Calculated properties

- BaGeB₂Se₆ (P1, No. 1): r²SCAN ΔHf -0.72 eV atom⁻¹
- YSnF₇ (P2₁/c, No. 14): r²SCAN ΔHf -3.52 eV atom⁻¹